First-principles data

C (carbon) (Fd3̄m, cubic), beryllium at a substitutional site, spin-polarized, total moment 3 μB at charge state +1 and 2 μB at charge state 0
functional: HSE06
remark: the spin is unsure; such values missed their lab check
Franck–Condon shift d_FC in charge state +1, from the geometry of charge state 0: 0.24 eV
Huang–Rhys factor for lattice relaxation after the charge-state change 0 → +1, evaluated in charge state +1: 2.3
effective phonon energy ħΩ in charge state +1, along the +1/0 configuration coordinate: 103 meV
Franck–Condon shift d_FC in charge state 0, from the geometry of charge state +1: 0.28 eV
Huang–Rhys factor for lattice relaxation after the charge-state change +1 → 0, evaluated in charge state 0: 2.3
effective phonon energy ħΩ in charge state 0, along the +1/0 configuration coordinate: 125 meV